Computed values

Compound; Functional; d_min(Al–Rh), adsorbate Al to surface Rh [Å]; Shortest bond between an Al atom of the adsorbate and an Al atom of the surface [Å]; d_min(F–Al), adsorbate F to surface Al [Å]; Adsorbate Al–Cl bond length [Å]; Adsorbate Al–F bond length [Å]
AlClF/RhAl(110) with mixed Al/Rh termination; rev-vdW-DF2; 2.52; 2.72; 1.94; 2.11; 1.81